r²SCAN with semicore states run on amorphous In-Ga oxide (In:Ga = 3:1), O atom (bonded to 4 In at 2.16 to 2.30 Å), defect-free, quenched sample 3 (remark: such values missed their lab check; a learned potential made the glass) finished: ¹⁷O quadrupole coupling C_Q (eQV_zz/h) = 1.51 MHz
HSE06 on r²SCAN geometries run on amorphous Ga-Zn oxide (Ga:Zn = 1:5), O atom (bonded to 1 Ga and 3 Zn; 2.84 Å from the defect) at an O vacancy (charge 0; the missing O was bonded to 1 Ga and 3 Zn; nearest metals Zn at 1.3 Å, Zn at 1.6 Å, Zn at 1.8 Å, Ga at 2.3 Å and Zn at 3.3 Å) (remark: such values missed their lab check; a learned potential made the glass; the sign means little, as η is near 1) finished: ¹⁷O quadrupole coupling C_Q (eQV_zz/h) = -3.48 MHz
r2SCAN run on a-In-Zn-O (cation ratio In:Zn = 1:3), O atom (bonded to 1 In and 3 Zn; 2.93 Å from the defect) at an O vacancy (charge 0; the missing O was bonded to 1 In and 3 Zn; nearest metals Zn at 1.7 Å, In at 1.9 Å, Zn at 2.1 Å, Zn at 2.4 Å and Zn at 3.2 Å) (remark: such values missed their lab check; a learned potential made the glass; it may ionize in a larger cell) finished: ¹⁷O quadrupole coupling C_Q (eQV_zz/h) = 1.90 MHz, electric field gradient asymmetry parameter = 0.86
LAK on r²SCAN geometries run on amorphous indium gallium zinc oxide with an atomic ratio of In:Ga:Zn = 4:2:3, O atom (bonded to 3 In; 3.87 Å from the defect) at interstitial H (charge -1; as H on metal; nearest metals In at 1.7 Å, In at 2.4 Å, In at 3.1 Å, Zn at 3.3 Å and Zn at 3.6 Å) (remark: such values missed their lab check; a learned potential made the glass; usually not the lowest form at this charge) finished: ¹⁷O quadrupole coupling C_Q (eQV_zz/h) = 3.80 MHz
LAK on r²SCAN geometries run on amorphous In-Ga oxide (In:Ga = 1:1), O atom (bonded to 1 In and 2 Ga at 1.82 to 2.27 Å), defect-free, quenched sample 4 (remark: such values missed their lab check; a learned potential made the glass) finished: ¹⁷O quadrupole coupling C_Q (eQV_zz/h) = 4.97 MHz
r2SCAN run on amorphous In-Ga-Zn oxide (In:Ga:Zn = 2:1:2), O atom (bonded to 4 In; 3.62 Å from the defect) at an O vacancy (charge +2; the missing O was bonded to 2 In, 1 Ga and 1 Zn; nearest metals Zn at 2.0 Å, Ga at 2.4 Å, In at 2.4 Å, In at 2.4 Å and Zn at 3.2 Å) (remark: such values missed their lab check; a learned potential made the glass; includes a lasting rearrangement of the glass) finished: ¹⁷O quadrupole coupling C_Q (eQV_zz/h) = -0.68 MHz, electric field gradient asymmetry parameter = 0.27
HSE06 on r²SCAN geometries run on a-Ga-Zn-O (cation ratio Ga:Zn = 1:2), O atom (bonded to 1 Ga and 3 Zn at 1.88 to 2.05 Å), defect-free, melt-quenched sample 2 (remark: such values missed their lab check; a learned potential made the glass; the sign means little, as η is near 1) finished: ¹⁷O quadrupole coupling C_Q (eQV_zz/h) = -2.33 MHz
LAK on r²SCAN geometries run on amorphous indium gallium zinc oxide with an atomic ratio of In:Ga:Zn = 2:2:1, O atom (bonded to 2 In and 1 Ga at 1.81 to 2.13 Å), defect-free, melt-quenched sample 4 (remark: such values missed their lab check; a learned potential made the glass) finished: ¹⁷O quadrupole coupling C_Q (eQV_zz/h) = 4.44 MHz
HSE06 on r²SCAN geometries run on amorphous In-Zn oxide (In:Zn = 1:2), O atom (bonded to 1 In and 3 Zn; 3.20 Å from the defect) at interstitial H (charge -1; as a hydroxyl; nearest metals Zn at 2.3 Å, Zn at 2.6 Å, Zn at 2.6 Å, Zn at 2.6 Å and Zn at 2.7 Å) (remark: such values missed their lab check; a learned potential made the glass; it may ionize in a larger cell; metals trap two of the electrons, and in HSE06 such forms are almost never as stable as charge +1; the sign means little, as η is near 1) finished: ¹⁷O quadrupole coupling C_Q (eQV_zz/h) = -2.66 MHz
HSE06 on r²SCAN geometries run on a-In-Ga-O (cation ratio In:Ga = 1:5), O atom (bonded to 2 In and 2 Ga; 3.07 Å from the defect) at interstitial H (charge -1; as H on metal; nearest metals Ga at 1.6 Å, Ga at 2.0 Å, Ga at 2.4 Å, In at 3.1 Å and Ga at 3.2 Å) (remark: such values missed their lab check; a learned potential made the glass; usually not the lowest form at this charge; the sign means little, as η is near 1) finished: ¹⁷O quadrupole coupling C_Q (eQV_zz/h) = 1.74 MHz
r2SCAN run on amorphous indium gallium zinc oxide with an atomic ratio of In:Ga:Zn = 1:1:2, O atom (bonded to 1 Ga and 2 Zn; 3.08 Å from the defect) at an O vacancy holding one H (charge +1; as H on metal; the missing O was bonded to 1 In, 1 Ga and 2 Zn; nearest metals In at 2.0 Å, Zn at 2.3 Å, Zn at 2.4 Å, Ga at 2.7 Å and Zn at 3.5 Å) (remark: such values missed their lab check; a learned potential made the glass; includes a lasting rearrangement of the glass) finished: ¹⁷O quadrupole coupling C_Q (eQV_zz/h) = 5.07 MHz, electric field gradient asymmetry parameter = 0.51
HSE06 on r²SCAN geometries run on glassy In2O3, O atom (bonded to 3 In; 3.05 Å from the defect) at interstitial H (charge +1; as a hydroxyl; nearest metals In at 2.7 Å, In at 2.8 Å, In at 3.1 Å, In at 3.2 Å and In at 3.2 Å) (remark: such values missed their lab check; a learned potential made the glass; includes a lasting rearrangement of the glass) finished: ¹⁷O quadrupole coupling C_Q (eQV_zz/h) = 4.74 MHz
LAK on r²SCAN geometries run on amorphous InGaZnO4, O atom (bonded to 3 Ga; 2.98 Å from the defect) at interstitial H (charge -1; as a hydroxyl; nearest metals Ga at 2.4 Å, Ga at 2.5 Å, Zn at 2.8 Å, Ga at 2.9 Å and Ga at 3.1 Å) (remark: such values missed their lab check; a learned potential made the glass; metals trap two of the electrons, and in HSE06 such forms are almost never as stable as charge +1) finished: ¹⁷O quadrupole coupling C_Q (eQV_zz/h) = 4.47 MHz
r²SCAN with semicore states run on amorphous indium gallium zinc oxide with an atomic ratio of In:Ga:Zn = 1:3:2, O atom (bonded to 2 Ga and 1 Zn at 1.86 to 1.99 Å), defect-free, melt-quenched sample 3 (remark: such values missed their lab check; a learned potential made the glass) finished: ¹⁷O quadrupole coupling C_Q (eQV_zz/h) = 4.40 MHz
HSE06 on r²SCAN geometries run on amorphous indium gallium zinc oxide with an atomic ratio of In:Ga:Zn = 4:1:1, O atom (bonded to 3 In and 1 Ga; 3.28 Å from the defect) at interstitial H (charge +1; as a hydroxyl; nearest metals In at 2.4 Å, In at 2.8 Å, In at 2.8 Å, In at 2.9 Å and Ga at 3.0 Å) (remark: such values missed their lab check; a learned potential made the glass) finished: ¹⁷O quadrupole coupling C_Q (eQV_zz/h) = 2.60 MHz
HSE06 on r²SCAN geometries run on a-In-Ga-O (cation ratio In:Ga = 1:2), O atom (bonded to 1 In and 2 Ga; 3.13 Å from the defect) at an O vacancy (charge 0; the missing O was bonded to 1 In and 2 Ga; nearest metals Ga at 1.6 Å, Ga at 1.7 Å, In at 2.2 Å, In at 3.3 Å and Ga at 3.5 Å) (remark: such values missed their lab check; a learned potential made the glass) finished: ¹⁷O quadrupole coupling C_Q (eQV_zz/h) = 4.78 MHz
r2SCAN run on a-In-Zn-O (cation ratio In:Zn = 1:1), O atom (bonded to 3 In and 1 Zn at 1.95 to 2.16 Å), defect-free, melt-quenched sample 3 (remark: such values missed their lab check; a learned potential made the glass; the sign means little, as η is near 1) finished: ¹⁷O quadrupole coupling C_Q (eQV_zz/h) = 1.57 MHz, electric field gradient asymmetry parameter = 0.92
r2SCAN run on amorphous indium gallium zinc oxide with an atomic ratio of In:Ga:Zn = 3:1:2, O atom (bonded to 2 In and 2 Zn; 2.46 Å from the defect) (the lower in coupling of 2 such) at interstitial H (charge -1; as H on metal; nearest metals In at 1.8 Å, Zn at 1.8 Å, In at 2.8 Å, Zn at 2.8 Å and Zn at 3.0 Å) (remark: such values missed their lab check; a learned potential made the glass; usually not the lowest form at this charge; includes a lasting rearrangement of the glass) finished: ¹⁷O quadrupole coupling C_Q (eQV_zz/h) = -1.82 MHz, electric field gradient asymmetry parameter = 0.15
LAK on r²SCAN geometries run on amorphous indium gallium zinc oxide with an atomic ratio of In:Ga:Zn = 1:3:6, O atom (bonded to 1 Ga and 3 Zn; 2.95 Å from the defect) at an O vacancy (charge 0; the missing O was bonded to 1 In and 2 Zn; nearest metals Zn at 1.6 Å, Zn at 1.7 Å, In at 1.9 Å, Zn at 3.0 Å and Zn at 3.0 Å) (remark: such values missed their lab check; a learned potential made the glass) finished: ¹⁷O quadrupole coupling C_Q (eQV_zz/h) = 1.95 MHz
HSE06 on r²SCAN geometries run on amorphous In-Ga-Zn oxide (In:Ga:Zn = 2:1:1), O atom (bonded to 2 In, 1 Ga and 1 Zn at 1.90 to 2.28 Å), defect-free, quenched sample 3 (remark: such values missed their lab check; a learned potential made the glass) finished: ¹⁷O quadrupole coupling C_Q (eQV_zz/h) = 1.89 MHz
r2SCAN run on glassy Ga2O3, O atom (bonded to 3 Ga; to 2 Ga without the defect; 3.56 Å from the defect) at interstitial H (charge -1; as a hydroxyl; nearest metals Ga at 2.4 Å, Ga at 2.4 Å, Ga at 2.8 Å, Ga at 3.0 Å and Ga at 3.3 Å) (remark: such values missed their lab check; a learned potential made the glass; metals trap two of the electrons, and in HSE06 such forms are almost never as stable as charge +1; includes a lasting rearrangement of the glass; the sign means little, as η is near 1) finished: ¹⁷O quadrupole coupling C_Q (eQV_zz/h) = 4.75 MHz, electric field gradient asymmetry parameter = 0.99
LAK on r²SCAN geometries run on amorphous indium gallium zinc oxide with an atomic ratio of In:Ga:Zn = 1:1:4, O atom (bonded to 2 Ga and 2 Zn; 2.81 Å from the defect) at interstitial H (charge -1; as H on metal; nearest metals Ga at 1.5 Å, Ga at 2.3 Å, Zn at 2.5 Å, Zn at 3.0 Å and Ga at 3.1 Å) (remark: such values missed their lab check; a learned potential made the glass; usually not the lowest form at this charge) finished: ¹⁷O quadrupole coupling C_Q (eQV_zz/h) = 2.74 MHz
LAK on r²SCAN geometries run on amorphous indium gallium zinc oxide with an atomic ratio of In:Ga:Zn = 5:1:6, O atom (bonded to 4 In at 2.07 to 2.54 Å), defect-free, melt-quenched sample 1 (remark: such values missed their lab check; a learned potential made the glass) finished: ¹⁷O quadrupole coupling C_Q (eQV_zz/h) = 3.38 MHz